Simulation summary

Q: What does r²SCAN give for Sn2SiGeO8 [I-4m2]?
A: The frequency of the lowest Γ-point optical mode (negative values denote imaginary frequencies) is 114.7 cm⁻¹, the relative permittivity εr (electronic contribution, averaged over directions) is 3.823, the n∞ (orientational average) is 1.955 and the ne − no is 0.056.

Task: estimate the WC result for ordered Mg0.2Cd0.8S [I-4m2].
Answer: me* 0.15 mₑ

Task: estimate the ωB97X result for AgLi2PSe2S2 [Fmm2] (remark: doubtful: it includes the strain energy of another functional's geometry).
Answer: ΔE_mix vs. I-42m Li2AgPS4 and I-42m Li2AgPSe4 4.939 meV atom⁻¹

Task: estimate the PBEsol result for ordered AgZnAl0.5Ga0.5S3 [P1].
Answer: elastic-constant Debye temperature TD 300.0 K